According to rev-vdW-DF2//r2SCAN+rVV10, the reaction Br* + H* → HBr(g) (recombinative desorption) at two neighbouring rebonded atoms at a step's foot (Si-Br and Ge-H) on otherwise clean silicon (001) surface with (2×1) terraces separated by rebonded SB steps (4.73 nm² surface cell) (remark: not checked against measurements; a structure isn't fully relaxed; the steps were kept buckled, though a level form with spins is lower in some methods) has a reaction energy including product desorption of 2.33 eV.
At the HSE06-D3(BJ)//r2SCAN+rVV10 level, the reaction NH2* + OctSH → C8H17S* + NH3 (OctSH = 1-octanethiol) on amorphous Si3N4 with 4.3 NH2 and 4.3 NH per nm² (2.33 nm² cell) (remark: not checked against measurements; its edge-sharing tetrahedra may be unusually reactive; one patch of a glass that a learned potential made; the slab has a lower form) shows an adsorbed-product state energy with respect to the isolated reactants of -1.16 eV, a reaction energy from the separated reactants to the separated products of -0.62 eV and an energy required to desorb the gaseous product of 0.54 eV.
According to r2SCAN on r2SCAN+rVV10 geometries, the reaction Si-O + H2O → Si-OH + H-O of one molecule with one Si-O bond in non-crystalline MgSiO3 (reaction at Si in 4-fold O coordination, cleaving a representative 1.62 Å bond to O that is linked to 1 Si and 2 Mg at 98° and 130° to the cleaved bond) (remark: the same calculation in r2SCAN+rVV10 missed its lab check on reaction energies; a learned potential made the glass; other bonds change too; the search is unsure in glasses with a metal; the attacked bond doesn't fully break) has a reaction energy ΔE referenced to the isolated molecule and the bare glass, negative if favorable of 0.56 eV.
According to rev-vdW-DF2, CH2CHCHC* dissociation to CHCHCHC* + H* on the RhAl(110) surface exposing both Al and Rh (remark: not checked against measurements) has a reaction energy relative to isolated adsorbed species, without coadsorbate interactions of 0.03 eV.